Computed values

According to DFT-r2SCAN, NbN (space group Fm-3m) has a ρ of 8.28 g/cm^3, an energy relative to the most stable decomposition products of 230 meV atom⁻¹ and a D(EF) of 0.44 per eV per atom. In experiments on it, the density is 8.47 g/cm³ (cubic, 298 K).
According to r2SCAN+rVV10, MnSbS2Br (space group C2/m) has a ρ of 4.67 g/cm^3, an energy relative to the most stable decomposition products of -28 meV atom⁻¹ and a cohesive energy per atom of 3.56 eV per atom.
At the DFT-r2SCAN level, NaBF4 (space group I41/a) shows a ρ of 2.84 g/cm^3 and a cohesive energy per atom of 4.96 eV per atom. Experimentally, NaBF4 (orthorhombic, Cmcm) has a density of 2.47 g/cm³.
At the DFT-r2SCAN level, the sodium tungsten sulfide Na2WS4 (space group I-42m) shows a ρ of 3.14 g/cm^3, an energy relative to the most stable decomposition products of 25 meV atom⁻¹ and a cohesive energy per atom of 4.10 eV per atom.
According to r2SCAN+rVV10, ScGa2Cl4F (space group P4/mmm) has a ρ of 2.90 g/cm^3, an energy relative to the most stable decomposition products of 109 meV atom⁻¹ and a cohesive energy per atom of 3.96 eV per atom.
According to DFT-r2SCAN, the sodium rhodium sulfide NaRhS2 (space group R3m) has a ρ of 4.40 g/cm^3, an energy relative to the most stable decomposition products of 25 meV atom⁻¹ and a cohesive energy per atom of 4.02 eV per atom.
At the DFT-r2SCAN level, ZnIBr (space group C2/m) shows a ρ of 3.99 g/cm^3, an energy relative to the most stable decomposition products of 22 meV atom⁻¹ and a cohesive energy per atom of 2.21 eV per atom.
According to optB86b-vdW, the copper gold chloride CuAuCl4 (space group C2/c) has a ρ of 4.60 g/cm^3 and an energy relative to the most stable decomposition products of 25 meV atom⁻¹.
At the DFT-PBEsol level, lithium metathioborate (LiBS2) (space group I-42d) shows a ρ of 2.35 g/cm^3.
According to DFT-r2SCAN, AlNaP2S6 (space group Fdd2) has a ρ of 2.13 g/cm^3, an energy relative to the most stable decomposition products of 16 meV atom⁻¹ and a cohesive energy per atom of 3.68 eV per atom.
At the DFT-r2SCAN level, KCuCdS2 (space group I-4m2) shows a ρ of 4.16 g/cm^3, an energy relative to the most stable decomposition products of 76 meV atom⁻¹ and a cohesive energy per atom of 3.13 eV per atom.
At the DFT-r2SCAN level, L12 Ru3Nb shows a ρ of 11.33 g/cm^3, a cohesive energy per atom of 6.48 eV per atom and a D(EF) of 1.03 per eV per atom.
At the DFT-PBE level, intermetallic Re2Cu (space group P63/mmc) shows a ρ of 16.83 g/cm^3, an energy relative to the most stable decomposition products of 174 meV atom⁻¹, a cohesive energy per atom of 6.23 eV per atom and a D(EF) of 0.62 per eV per atom.
According to DFT-r2SCAN, the sodium gold selenide NaAu3Se2 (space group P-3m1) has a ρ of 7.96 g/cm^3, an energy relative to the most stable decomposition products of 82 meV atom⁻¹ and a cohesive energy per atom of 3.06 eV per atom.
At the DFT-PBEsol level, LaSn2 (space group Cmmm) shows a ρ of 7.49 g/cm^3 and a D(EF) of 0.53 per eV per atom.
At the DFT-r2SCAN level, LaY2Si2 (space group Cmmm) shows a ρ of 4.82 g/cm^3, an energy relative to the most stable decomposition products of 139 meV atom⁻¹, a cohesive energy per atom of 4.95 eV per atom and a D(EF) of 0.69 per eV per atom.
At the r2SCAN+rVV10 level, RbTl2BSe3 (space group P213) shows a ρ of 5.81 g/cm^3, an energy relative to the most stable decomposition products of 38 meV atom⁻¹ and a cohesive energy per atom of 3.44 eV per atom.
According to DFT-r2SCAN, BePd2S3 (space group I-4m2) has a ρ of 5.08 g/cm^3, an energy relative to the most stable decomposition products of 18 meV atom⁻¹ and a cohesive energy per atom of 4.18 eV per atom.
At the DFT-r2SCAN level, the calcium nickel arsenide CaNiAs (space group P-6m2) shows a ρ of 4.98 g/cm^3, an energy relative to the most stable decomposition products of -14 meV atom⁻¹, a cohesive energy per atom of 4.11 eV per atom and a D(EF) of 0.56 per eV per atom.
According to r2SCAN+rVV10, LiGeBr3 (space group R3c) has a ρ of 3.84 g/cm^3, an energy relative to the most stable decomposition products of 17 meV atom⁻¹ and a cohesive energy per atom of 3.04 eV per atom.
According to DFT-r2SCAN, the bismuth molybdenum oxide Bi2MoO6 (space group Aea2) has a ρ of 7.99 g/cm^3, an energy relative to the most stable decomposition products of -22 meV atom⁻¹ and a cohesive energy per atom of 4.77 eV per atom. In the lab, Bi2MoO6 (γ, koechlinite, Pca21) shows a density of 8.26 g/cm³ (pycnometry).
According to r2SCAN+rVV10, potassium hexachloroplumbate(IV) (K2PbCl6) (space group P312) has a ρ of 2.80 g/cm^3 and a cohesive energy per atom of 2.95 eV per atom.
At the DFT-PBEsol level, quartz-type boron arsenate (space group P3121) shows a ρ of 3.98 g/cm^3. In the lab, it shows a density of 4.004 g/cm³ (high-pressure trigonal, quartz type, calculated from X-ray cell).
At the DFT-r2SCAN level, gamma-CuTi shows a ρ of 6.56 g/cm^3, an energy relative to the most stable decomposition products of -10 meV atom⁻¹, a cohesive energy per atom of 4.43 eV per atom and a D(EF) of 0.58 per eV per atom. As measured, CuTi (amorphous) has a density of 6.25 g/cm³.